First-principles data

- Ra2Ag5CmS6 (space group C2/m): r2SCAN shifted to the HSE06 gap n (λ = 589 nm, E at 26° to a) 2.67, refractive index for 589 nm light polarised parallel to the b-axis 2.70, refractive index at 30° from [001] at a wavelength of 589 nm 2.77